Computed values

According to r2SCAN, Al on Si's site in diamond cubic Si [Fd-3m] (charge -1, Td symmetry) has a mean distance from Al to 4 Si neighbours (for the defect's Al, 64-site cell, one k-point) of 2.410 Å and a net spin moment of 0 μB.